{"formula": "nickel monosilicide (NiSi)", "sg": "Pnma", "case": "freestanding 0.84 nm thick membrane with (001) surface orientation, made, 12 atomic layers, both faces Si-terminated and cut 0.59 Å above the next Ni layer, with 5.9 Cl atoms/nm² adsorbed in an ordered layer on the top face, 300 K, current along [010]", "xc": "RPBE on rescaled r2SCAN geometries", "remark": "not checked against measurements; for the clean film: a slightly lower magnetic state may exist", "G_bal/G_bal,clean along the same crystal direction": 0.827}
{"formula": "molybdenum (Mo)", "sg": "Im-3m", "case": "freestanding 0.63 nm thick membrane with (100) surface orientation, made, 4 atomic layers, with 10.1 F atoms/nm² adsorbed in an ordered layer on the top face, 300 K, current along [001]", "xc": "r²SCAN", "remark": "not checked against measurements; for the clean film: magnetic here, unlike the bulk, perhaps spuriously; for the clean film: functionals differ widely on its moments", "G_bal/G_bal,clean along the same crystal direction": 0.696}
{"formula": "iridium (Ir)", "sg": "Fm-3m", "case": "freestanding 1.09 nm thick membrane with (110) surface orientation, made, 8 atomic layers, with 9.5 N atoms/nm² adsorbed in an ordered layer on the top face, 300 K, current along [1-10]", "xc": "RPBE on rescaled r2SCAN geometries", "remark": "not checked against measurements; for the clean film: a lower magnetic state may have been missed; for the clean film: functionals differ widely on its moments", "G_bal/G_bal,clean along the same crystal direction": 0.869}
{"formula": "MoP", "sg": "P-6m2", "case": "free-standing 0.8 nm thick (0001) film, 5 atomic layers, both faces Mo-terminated, with 5.5 F atoms/nm² adsorbed in an ordered layer on the top face, 300 K, current along [11-20]", "xc": "r²SCAN", "remark": "not checked against measurements; for the clean film: magnetic here, unlike the bulk, perhaps spuriously; for the clean film: functionals differ widely on its moments", "G_bal/G_bal,clean along the same crystal direction": 0.837}
{"formula": "rhodium (Rh)", "sg": "Fm-3m", "case": "freestanding 0.76 nm thick membrane with (100) surface orientation, made, 4 atomic layers, with 6.9 O atoms/nm² adsorbed in an ordered layer on the top face, 300 K, current along [001]", "xc": "PBEsol on rescaled r2SCAN geometries", "remark": "not checked against measurements; for the clean film: functionals differ widely on its moments", "G_bal/G_bal,clean along the same crystal direction": 0.594}
{"formula": "nickel disilicide (NiSi2)", "sg": "Fm-3m", "case": "freestanding 0.62 nm thick membrane with (111) surface orientation, made, 6 atomic layers, both faces Si-terminated and cut 0.78 Å above the next Ni layer, with 8 O atoms/nm² adsorbed in an ordered layer on the top face, 300 K, current along [1-21]", "xc": "RPBE on rescaled r2SCAN geometries", "remark": "not checked against measurements; for the clean film: a slightly lower magnetic state may exist", "G_bal/G_bal,clean along the same crystal direction": 0.590}
{"formula": "niobium arsenide (NbAs)", "sg": "I4_1md", "case": "freestanding 1.77 nm thick membrane with (001) surface orientation, made, 12 atomic layers, unlike faces with the top one Nb-terminated, with 8.3 F atoms/nm² adsorbed in an ordered layer on the top face, 300 K, current along the less conductive in-plane <100> axis", "xc": "r²SCAN", "remark": "not checked against measurements; for the clean film: magnetic here, unlike the bulk, perhaps spuriously", "G_bal/G_bal,clean along the same crystal direction": 0.783}
{"formula": "scandium trialuminide (Al3Sc)", "sg": "Pm-3m", "case": "freestanding 0.71 nm thick membrane with (111) surface orientation, made, 3 atomic layers, with 3.5 F atoms/nm² adsorbed in an ordered layer on the top face, 300 K, current along [10-1]", "xc": "r²SCAN", "remark": "not checked against measurements; for the clean film: very sensitive to the Fermi level", "G_bal/G_bal,clean along the same crystal direction": 0.833}
{"formula": "tantalum nitride (TaN)", "sg": "P-6m2", "case": "freestanding 0.72 nm thick membrane with (0001) surface orientation, made, 5 atomic layers, both faces Ta-terminated, with 6.7 O atoms/nm² adsorbed in an ordered layer on the top face, 300 K, current along [11-20]", "xc": "r²SCAN", "remark": "not checked against measurements; a slightly lower magnetic state may exist; for the clean film: magnetic here, unlike the bulk, perhaps spuriously; for the clean film: functionals differ widely on its moments; for the clean film: not relaxed again in its lowest spin state; for the clean film: another spin state competes", "G_bal/G_bal,clean along the same crystal direction": 1.26}
{"formula": "molybdenum disilicide (MoSi2)", "sg": "I4/mmm", "case": "freestanding 0.78 nm thick membrane with (001) surface orientation, made, 6 atomic layers, both faces Si-terminated and cut 1.29 Å above the next Mo layer, with 9.7 Cl atoms/nm² adsorbed in an ordered layer on the top face, 300 K, current along [110]", "xc": "r²SCAN", "remark": "not checked against measurements; the adsorbed atoms are so close that they probably repel and overlap; for the clean film: very sensitive to the Fermi level", "G_bal/G_bal,clean along the same crystal direction": 1.57}
{"formula": "cobalt monosilicide (CoSi)", "sg": "P2_13", "case": "freestanding 0.66 nm thick membrane with (100) surface orientation, made, 12 atomic layers, both faces Co/Si-terminated and cut 0.87 Å above the next Co/Si layer, with 5.2 F atoms/nm² adsorbed in an ordered layer on the top face, 300 K, current along the less conductive in-plane <100> axis", "xc": "RPBE on rescaled r2SCAN geometries", "remark": "not checked against measurements; functionals differ widely on its moments; for the clean film: very sensitive to the Fermi level", "G_bal/G_bal,clean along the same crystal direction": 0.839}
{"formula": "ruthenium aluminide (RuAl)", "sg": "Pm-3m", "case": "freestanding 2.95 nm thick membrane with (110) surface orientation, made, 14 atomic layers, with 7.9 H atoms/nm² adsorbed in an ordered layer on the top face, 300 K, current along [001]", "xc": "r²SCAN", "remark": "not checked against measurements; a slightly lower magnetic state may exist; for the clean film: magnetic here, unlike the bulk, perhaps spuriously; for the clean film: functionals differ widely on its moments", "G_bal/G_bal,clean along the same crystal direction": 0.961}